DFT results

Q: What does r2SCAN give for Pt3ZnO4 (Pm-3n)?
A: The E_f is -0.56 eV/atom.

Task: estimate the PET-MAD-S 1.6+D3(BJ) (machine-learned potential) result for KNaSe (P4/nmm).
Answer: E_f -1.29 eV/atom

Q: What does MACE-MPA-0 (machine-learned potential) give for SiC (Cm)?
A: The E_f is 0.39 eV/atom.
As measured, SiC (phase not stated) has a formation enthalpy of -65.3 kJ/mol (298 K, marked uncertain).

Q: What does rev-vdW-DF2 give for ordered Hf0.5Ti0.5S2 (P2/m)?
A: The E_f is -1.65 eV/atom.